{"compound": "strontium manganese oxide (Sr2MnO4)", "space_group": "I4/mmm", "method": "r²SCAN+U", "elastic constant (C11) [GPa]": 267, "elastic constant (C12) [GPa]": 76.7, "elastic constant (C13) [GPa]": 75.6, "elastic constant (C33) [GPa]": 249, "elastic constant (C44) [GPa]": 72.0, "elastic constant (C66) [GPa]": 101}
{"compound": "Sc4CoRh2Zn intermetallic", "space_group": "R-3m", "method": "DFT-r2SCAN", "log moment slope with log volume": 1.87, "hydrostatic bulk modulus [GPa]": 116}
{"compound": "scandium manganese iron boride (ScMnFeB2)", "space_group": "I-4m2", "method": "DFT-r2SCAN", "volume [Å³/atom]": 10.6}
{"compound": "Ba2RhIrSn4 intermetallic", "space_group": "Amm2", "method": "DFT-r2SCAN", "mean Bader basin volume (Ba) [Å³]": 28.0, "mean Bader basin volume (Rh) [Å³]": 23.3, "mean Bader basin volume (Ir) [Å³]": 26.5, "mean Bader basin volume (Sn) [Å³]": 27.2}